* O2 on amorphous SiO2 with 2.1 trimethylsiloxy (OSiMe3) and 2.1 OH groups per nm², not dissociated, surface concentration 0.69E14 cm-2: r2SCAN+rVV10 (remark: one small patch, and a learned potential made the glass; the surface is metastable, as it has a lower form; at best metastable, as a reacted form is lower in r2SCAN+rVV10) shortest nonbonded distance from adsorbate O to surface O 3.13 Å, largest change in O-O bond length on adsorption 0.001 Å
* O2 on beta-Si3N4 (0001) having 6.0 OH/nm² plus 6.0 NH/nm², not dissociated, surface concentration 0.67E14 cm-2: r2SCAN+rVV10 (remark: the surface is metastable, as it has a lower form) shortest nonbonded distance from adsorbate O to surface O 3.00 Å, largest change in O-O bond length on adsorption 0.000 Å